At the r²SCAN level, C49 hafnium disilicide shows a ρλ figure of merit along the worst transport axis of 40.2 ×10⁻¹⁶ Ω m².